First-principles data

Task: estimate the r2SCAN+rVV10 shifted to the HSE06 gap result for BaSe3 (space group P21212).
Answer: refractive index at 589 nm for light polarized along a 2.26, RI at 589 nm (along b) 3.45 and nc(589 nm) 3.18

Task: estimate the r2SCAN shifted to the HSE06 gap + spin-orbit coupling result for BiInTe3 (space group P21/m).
Answer: n(589 nm) nearly ⊥ bc 3.41, RI at 589 nm (along b) 3.37 and principal refractive index at 589 nm (axis inclined 3° to c) 3.99